According to DFT (PBEsol), Ba2WCuO6 in I4/mmm has a calculated band gap of 0.00 eV.

According to rev-vdW-DF2, AlSe2 in P-3m1 has an average DOS within approximately ±0.2 eV of the Fermi level of 0.655 states/eV per atom, a mean magnitude of the group velocity on the Fermi surface of 5.356 10⁵ m/s and a ΔE relative to P1 of 60.07 meV per atom.

At the DFT (PBEsol) level, ordered TlBr0.8I0.2 in C2/m (+1.5% (001) biaxial strain) shows an energy difference ΔE with respect to the unstrained lattice of 1.144 meV per atom and an average of the two in-plane principal stresses (tension taken as positive) of 0.350 GPa.

According to DFT (PBEsol), Mg3MoN4 in Pmn2_1 (+1.5% (010) biaxial strain) has a me* of 2.31 mₑ.

At the HSE06 hybrid DFT level, Bi2TeO6 in Cmce (-1% strain applied along the [010] axis) shows a calculated direct gap Eg,dir of 2.788 eV.

According to rSCAN, MnPt3 in P4/mmm (remark: not the ground state) has a formation energy from the elements of -0.37 eV per atom.

According to HSE06+D3(BJ), ordered Mg2SI1.5Br0.5 in Cm has a lowest zone-centre optic mode frequency (negative when imaginary) of 54.76 1/cm.

According to DFT (PBEsol), Al2GaPAs2 in Imm2 has a formation energy from the elements of -0.43 eV per atom.